Within r2SCAN meta-GGA, Be₇SiN₆ in Pmm2 is found to have a mean atomic volume of 7.2 A^3/atom.
The (213̄4) surface plane of La₃GaO₆ in R3̄ was studied in DFT (PBEsol), where its surface energy σ equals 0.83 J m-2.
Ta4Ru2C in Fd-3m was studied in r2SCAN meta-GGA, where its K0 equals 268 GPa.
K5CaNi6O12 in P1 was studied in r²SCAN+U, where its K0 equals 63 GPa.
Within r2SCAN meta-GGA, Re₂Mn₃Si in P6₃/mmc is found to have a magnetization M of 0.00 Bohr magnetons per atom.
BeGeN2 in Pmc21 was studied in HSE06 hybrid DFT, where its computed smallest valence-to-conduction band separation at the same k-point equals 4.83 eV, its computed band gap in the presence of spin-orbit coupling equals 4.83 eV, its ρ_calc equals 4.99 g/cc and its E_compound − E_competing phases equals -149 meV per atom.
Within HSE06 hybrid DFT, ZrSnTe₃ in Pnma is found to have a computed Eg of 0.65 eV.
Ta4ZnGaC in F-43m was studied in r2SCAN meta-GGA, where its ρ_calc equals 13.95 g/cc, its E_compound − E_competing phases equals 84 meV per atom, its cohesive energy of the solid equals 6.63 eV/atom and its electronic DOS g(EF) equals 0.20 per eV per atom.
Within HSE06 hybrid DFT, Os2GeP2S in Pm is found to have a magnetization M of 0.00 Bohr magnetons per atom.
Bi2HfO4S in P21/c was studied in r²SCAN+rVV10, averaged at 300 K, where its direction-averaged hole mass equals 1.27 m_e.
Within r2SCAN meta-GGA, TiCoB in Pnma is found to have a ρ_calc of 6.37 g/cc, an E_compound − E_competing phases of 77 meV per atom, a cohesive energy of the solid of 5.82 eV/atom and an electronic DOS g(EF) of 0.54 per eV per atom.
Ba3Lu4O9 in R32 was studied in an independent-particle absorption spectrum (r²SCAN, shifted to HSE06's gap), where its computed absorption onset relative to the band gap equals 0.09 eV, its birefringence Δn at 589 nm equals 0.041 and its index of refraction at 589 nm equals 2.00.
The (112̄0) surface plane of Fe₄RuSi₅ in R3̄m (treated as non-magnetic) was studied in DFT (PBEsol), where its surface energy σ equals 1.97 J m-2.
Cs₂RbGaOS₂ in P2₁/c was studied in HSE06 hybrid DFT, where its phonon thermal conductivity along a at 300 K from the BTE with HSE06 force constants equals 0.33 W/m-K, its bb component of the lattice thermal conductivity tensor at 300 K (BTE with HSE06 force constants) equals 0.27 W/m-K, its lattice thermal cond. κ_latt ∥ c (T = 300 K, HSE06, Boltzmann eq.) equals 0.34 W/m-K, its phonon MFP at 50% of cumulative κL at 300 K from the HSE06 Boltzmann transport equation equals 5.4 nm, its average lattice thermal conductivity without isotope scattering at 300 K from the Boltzmann transport equation using HSE06 equals 0.31 W/m-K and its 4ph share of the total scattering rate of heat-carrying phonons at 300 K (HSE06 phonon BTE) equals 22.9 %.
Within HSE06 hybrid DFT, NF₃ in R3c is found to have a computed Eg of 8.92 eV.
PbBi₃ in R3m (treated as non-magnetic) was studied in r²SCAN+rVV10, where its ρ_calc equals 10.18 g/cc, its cohesive energy of the solid equals 2.64 eV/atom and its electronic DOS g(EF) equals 0.592 per eV per atom.
Fe₄O₅ in P2₁ was studied in r²SCAN+U, where its shear elastic modulus equals 58 GPa and its Young's modulus E equals 156 GPa.
Within r²SCAN, for the best-conducting or the mean polarisation, Sr₃YO₄ in Pm3̄m is found to have a ħω at interband Im ε = 1 (best-conducting or mean polarization) of 1.32 eV and a lowest plasmon energy (best-conducting or mean polarization) of 2.14 eV.
NaInBiSb₃ in Pnma (temperature: 300) was studied in r2SCAN meta-GGA, where its κL,c(300 K) from DFT (r2SCAN) + phonon BTE equals 0.33 W/m-K.
Within r²SCAN+rVV10, the (011̄8) surface plane of AlBPN in R3m is found to have a surface energy σ of 1.82 J m-2.
Within r2SCAN meta-GGA, Pb₃O₂(SO₄) in P2₁/m is found to have a ΔEf of -1.47 eV/atom. In the lab, it shows a formation enthalpy of -1373.1 kJ/mol (298 K).
Within r2SCAN meta-GGA, Na₂CrO₂ in P3̄m1 is found to have a max. atomic moment of 2.44 μB, a μ0M of 0.00 T, a magnitude of the spin polarisation P at the Fermi energy of 0.00 % and an energy change from FM to the most stable non-FM ordering of -13 meV per magnetic atom.
Within HSE06 hybrid DFT, SnGeSeS in Pmc2₁ is found to have a computed smallest valence-to-conduction band separation at the same k-point of 1.69 eV.
stannite-type Cu₂HgSiTe₄ was studied in HSE06 hybrid DFT, where its computed Eg equals 0.83 eV.
Within DFT (PBEsol), PaGeSb in P4/nmm is found to have a mean atomic volume of 23.9 A^3/atom.
Within r²SCAN for the defects, against the other code's G0W0 band edges, rutile ZnF2 in P42/mnm is found to have a p-type doping limit above the G0W0 VBM of 0.74 eV and an n-type pinning energy below the G0W0 conduction band minimum of 0.47 eV.
The (001) surface plane of Na₂CaCrRe₂B₉P₁₅ in Cm (treated as non-magnetic) was studied in r2SCAN meta-GGA, where its surface energy σ equals 0.88 J m-2.
LiZnGe2N4 in I-4 was studied in r²SCAN+rVV10, where its ρ_calc equals 5.10 g/cc, its E_compound − E_competing phases equals 206 meV per atom, its cohesive energy of the solid equals 4.07 eV/atom and its electronic DOS g(EF) equals 0.33 per eV per atom.
AlVO2(OH)2 in C2/m (temperature: 300, mass of: Al, mass: 52.0) was studied in Boltzmann equation in r²SCAN+rVV10, with Al's mass set to 52 (remark: without scattering by spins), where its r2SCAN lattice thermal conductivity κ_lat in the b direction at 300 K from the Boltzmann transport equation with one element's mass altered equals 56.65 W/m-K and its r²SCAN Boltzmann transport lattice thermal conductivity κ_lat along c at 300 K with an artificial mass for one element equals 55.83 W/m-K.
Within r2SCAN meta-GGA, AcMg₂Cd₄ in I4/mmm is found to have a K0 of 51 GPa.
Within r2SCAN meta-GGA, NaTiS₂ in P6₃/mmc (remark: the magnetic order is undecided) is found to have a max. atomic moment of 0.76 μB, a μ0M of 0.00 T, a magnitude of the spin polarisation P at the Fermi energy of 0.00 % and an energy change from FM to the most stable non-FM ordering of -2 meV per magnetic atom.
BiGaO₂ in R3̄m was studied in r2SCAN meta-GGA, where its shear elastic modulus equals 43 GPa and its Young's modulus E equals 118 GPa.